Computed values

At the DFT (r2SCAN) level, the (0 0 1) face of orthorhombic scandium ruthenium germanide Sc₆Ru₅Ge in Immm, No. 71 (slab thickness = 6.7 Å) shows a work function of 4.17 eV.
At the MS-B86bl level, a (001) slab of WAl intermetallic (around 11 angstroms thick, outermost aluminum swapped out for silicon) shows a work function of 3.65 eV.
At the DFT (PBEsol) level, the (100) surface of LaNi2SnP in P4/nmm (6.4 Å film) shows a work function of 3.59 eV.
At the hybrid DFT (HSE06) level, a (001) slab of TaRh intermetallic (~11 Å slab cut parallel to {0001} of the hexagonal parent structure, with Co occupying the outermost Rh sites) shows a work function of 4.38 eV.
According to DFT (PBEsol), the (110) surface of Ti3TaMn2 in P4/mmm (8.4 Å film) has a work function of 4.55 eV.
At the DFT (r2SCAN) level, the (112̄0) face of hexagonal ordered Hf₀.₅Zr₀.₅N in P6₃/mmc, No. 194 (slab thickness = 6.3 Å) shows a work function of 3.35 eV.
At the hybrid DFT (HSE06) level, the (1 0 0) face of tetragonal strontium silver gallium sulfide SrAg₂GaS₄ in I4̄2m, No. 121 (slab thickness = 10.1 Å) shows a work function of 6.42 eV.
At the r²SCAN+SOC level, the (0 0 1) face of orthorhombic CaIrIn₄ intermetallic in Pmma, No. 51 (slab thickness = 7.4 Å) shows a work function of 3.50 eV.
According to HISS, a (101̄0) slab of Ti₄Ir₃ intermetallic (around 13 angstroms thick, outermost titanium swapped out for niobium) has a work function of 3.79 eV.
According to DFT (r2SCAN), the (100) surface of BaFeSi3 in I4mm (10.6 Å film) (remark: doubtful) has a work function of 3.12 eV.
At the r²SCAN+D4 level, the (101̄1) face of rhombohedral Ag₇In₆ intermetallic in R3̄m, No. 166 (slab thickness = 4.8 Å) shows a work function of 4.17 eV.
At the DFT (PBEsol) level, the (110) surface of Sc8RuCu2 in C2/m (4.5 Å film) shows a work function of 3.00 eV.